At the RPBE//rev-vdW-DF2 level, RhCl(CO)₂* + B* → Rh(CO)₂* + BCl* on Rh(111) (23.8 B/nm² precoverage) (surface cell area 1.01 nm²) (remark: the surface itself rearranges; an adsorbed state may be short-lived; it may split as it lands; the layer has a lower arrangement that the search missed; the barrier may be too high, as the path starts above the reactants' lowest state; the layer rearranges into a lower form than its reference) shows an activation energy relative to the separately adsorbed reactants of 2.21 eV. According to optB88-vdW//rev-vdW-DF2, the surface reaction H₂O(ads) + Cl(ads) → HCl(ads) + OH(ads) on γ-TiAl(110), Al-terminated (remark: the same calculation in rev-vdW-DF2 missed its lab check; a lower minimum lies just before the saddle) has an activation energy relative to the separately adsorbed reactants of 0.49 eV. At the r²SCAN+rVV10//rev-vdW-DF2 level, the reaction TiCpCl2* + AlH(CH3)2Cl* → Ti(CH3)CpCl2* + AlH(CH3)Cl* on Al-terminated Al3Ti(110) (remark: the same calculation in rev-vdW-DF2 missed its lab check; may include the slab's own magnetism; a much lower path may exist) shows an activation energy relative to the separately adsorbed reactants of 2.21 eV. At the rev-vdW-DF2 level, the surface step MoO₂Br₂* + Al* → MoO₂Br* + AlBr* on the (321) face of molybdenum (remark: this method missed its lab check; the barrier may be too low, as DFT didn't follow the whole path) shows an activation energy relative to the separately adsorbed reactants of 0.66 eV.